Within MACE-MPA-0 (machine-learned potential), Ag3 Pd12 Sn1 in P4/mmm, No. 123 (remark: without LO-TO splitting) is found to have a highest optical phonon frequency at Γ of 183 cm-1.